* Ge–Si<sub>0.15625</sub>Ge<sub>0.8125</sub>Sn<sub>0.03125</sub> heterointerface, strained to Ge (001): HSE06 + spin-orbit coupling CBM of Si<sub>0.15625</sub>Ge<sub>0.8125</sub>Sn<sub>0.03125</sub> relative to Ge 0.014 eV, VBM of Ge relative to Si<sub>0.15625</sub>Ge<sub>0.8125</sub>Sn<sub>0.03125</sub> 0.081 eV, theoretical energy gap of Ge 0.716 eV, theoretical energy gap of Si<sub>0.15625</sub>Ge<sub>0.8125</sub>Sn<sub>0.03125</sub> 0.811 eV
* TiC(100) [Fm-3m] grown on NbGa<sub>3</sub>(001) [I4/mmm]: r2SCAN+rVV10 work per unit area to separate the interface into two free surfaces 2.13 J/m², shortest interatomic distance across the interface 2.06 angstrom, contact potential difference Φ(TiC) − Φ(NbGa<sub>3</sub>) 0.22 eV
* BaSe(100) [Fm-3m] covered by CdAs<sub>2</sub>O<sub>6</sub>(10-12) [P-31m]: r2SCAN+rVV10 with HSE06 band edges VBM of CdAs<sub>2</sub>O<sub>6</sub> relative to BaSe -2.14 eV, CBM of CdAs<sub>2</sub>O<sub>6</sub> relative to BaSe -0.59 eV
* Fm-3m CeO2(110) on Fm-3m AgCl(110): r2SCAN+rVV10 with HSE06 band edges VBM of CeO<sub>2</sub> relative to AgCl -1.70 eV, CBM of CeO<sub>2</sub> relative to AgCl -0.59 eV
* Rh<sub>3</sub>Se<sub>8</sub> contact on α-Ga<sub>2</sub>O<sub>3</sub>(0001): r2SCAN with HSE06 band edges (remark: this method failed its lab check) n-type Schottky barrier height 2.93 eV, p-type Schottky barrier height 1.70 eV
* CaTi0.5Ge0.5O3/BiAl0.75Sc0.25O3 on BiAl0.75Sc0.25O3(001): a dielectric-dependent hybrid + spin-orbit coupling VBM of CaTi<sub>0.5</sub>Ge<sub>0.5</sub>O<sub>3</sub> relative to BiAl<sub>0.75</sub>Sc<sub>0.25</sub>O<sub>3</sub> -1.251 eV, theoretical energy gap of CaTi<sub>0.5</sub>Ge<sub>0.5</sub>O<sub>3</sub> 4.986 eV, theoretical energy gap of BiAl<sub>0.75</sub>Sc<sub>0.25</sub>O<sub>3</sub> 3.084 eV
* CuBr(110) [F-43m] covered by Rb<sub>2</sub>S(110) [Fm-3m]: r2SCAN+rVV10 with HSE06 band edges VBM of Rb<sub>2</sub>S relative to CuBr -1.19 eV, CBM of Rb<sub>2</sub>S relative to CuBr -0.42 eV
* Ni<sub>3</sub>Sn<sub>4</sub>(20-1) [C2/m] grown on NiCl<sub>2</sub>(0001) [R-3m]: r2SCAN+rVV10 shortest interatomic distance across the interface 3.16 angstrom, interface dipole Δ -0.65 eV
* ZrCu5 on α-Ga2O3(0001): r2SCAN meta-GGA energy per unit interface area -1.66 J/m²
* MgMn on amorphous Al2O3: r2SCAN meta-GGA (remark: a learned potential made the glass) metal work function after separation from the dielectric 3.385 eV, unrelaxed interfacial separation energy per unit area 1.405 J/m²
* Sn_Si substitutional impurity at the MoSi<sub>2</sub>(110)∥Si(111) interface, incorporated dose: 1.95x10^14 at/cm2: HSE06 hybrid DFT (remark: a nearly equal site gives another shift; the contact is strongly strained; an idealized interface; the same calculation in r2SCAN failed its lab check) E(impurity at interface) − E(impurity in bulk Si) -0.49 eV, segregation energy from bulk MoSi<sub>2</sub> -2.27 eV, partitioning energy (bulk MoSi<sub>2</sub> minus bulk Si) 1.78 eV
* C impurity on the N site at the Pt(001)/GaN(0001) interface, incorporated dose: 1.42x10^14 at/cm2: HSE06 hybrid DFT (remark: a coarse k-mesh; an idealized interface; the same calculation in r2SCAN failed its lab check on Si and Ge) n-type SBH modulation by the interfacial dopant, relative to the undoped contact -0.03 eV
* LaB6 on ZnO(000-1): r2SCAN meta-GGA energy per unit interface area -0.72 J/m²
* V<sub>3</sub>Sb(110) [Pm-3n] grown on PbTiO<sub>3</sub>(110) [Pm-3m]: r2SCAN+rVV10 shortest interatomic distance across the interface 1.85 angstrom, interface dipole Δ 0.73 eV
* HfO<sub>2</sub>(111) [Fm-3m] covered by SrF<sub>2</sub>(111) [Fm-3m]: r2SCAN+rVV10 with HSE06 band edges VBM of SrF<sub>2</sub> relative to HfO<sub>2</sub> -2.59 eV, CBM of SrF<sub>2</sub> relative to HfO<sub>2</sub> 1.05 eV
* Nb(100) [Im-3m] grown on ScAlN<sub>2</sub>(010) [Pmc2<sub>1</sub>] [wurtzite (10-10)]: r2SCAN+rVV10 (remark: this method failed a lab check: work of separation) work per unit area to separate the interface into two free surfaces 2.59 J/m²
* C<sub>49</sub>-TiSi<sub>2</sub> contact on Si(110), with As segregated at the interface: r2SCAN meta-GGA energy per unit interface area 1.21 J/m²
* AlGaAs<sub>2</sub>(112) [P-4m2] [zincblende (110)] covered by CaSnO<sub>3</sub>(10-14) [R-3]: r2SCAN+rVV10 with HSE06 band edges VBM of CaSnO<sub>3</sub> relative to AlGaAs<sub>2</sub> -3.14 eV, CBM of CaSnO<sub>3</sub> relative to AlGaAs<sub>2</sub> -0.09 eV
* SrTiN<sub>2</sub>(001) [P4/nmm] covered by MoS<sub>2</sub>(0001) [P6<sub>3</sub>/mmc]: r2SCAN+rVV10 with HSE06 band edges VBM of MoS<sub>2</sub> relative to SrTiN<sub>2</sub> -0.76 eV, CBM of MoS<sub>2</sub> relative to SrTiN<sub>2</sub> -1.23 eV
* AuSn(10-10) [P6<sub>3</sub>/mmc] grown on PtGe<sub>2</sub>(010) [Pnnm]: r2SCAN+rVV10 work per unit area to separate the interface into two free surfaces 1.77 J/m², shortest interatomic distance across the interface 2.56 angstrom, contact potential difference Φ(AuSn) − Φ(PtGe<sub>2</sub>) -0.25 eV
* crystalline AuMo on amorphous ZrO2 with 4.5 O/nm² between them: r2SCAN with HSE06 band edges (remark: a learned potential made the glass; doubtful) p-type Schottky barrier height 2.856 eV
* P63/m Si3N4(11-20) on P42/mnm TiO2(110): r2SCAN+rVV10 work per unit area to separate the interface into two free surfaces 2.17 J/m², shortest interatomic distance across the interface 1.65 angstrom, interface dipole Δ 1.51 eV
* F-43m AlAs(100) on C2/c NdB3O6(10-1): r2SCAN+rVV10 work per unit area to separate the interface into two free surfaces 0.72 J/m², shortest interatomic distance across the interface 1.86 angstrom, interface dipole Δ 1.82 eV
* film of In(101) on Re-terminated rhenium diboride-type ReB<sub>2</sub>(0001): r2SCAN+rVV10 reversible work per unit area to separate the interface into two free surfaces 2.95 J/m², work of adhesion (capped at twice the metal surface energy) 1.03 J/m², contact angle θ 0 °, interface distance d<sub>int</sub> 2.39 angstrom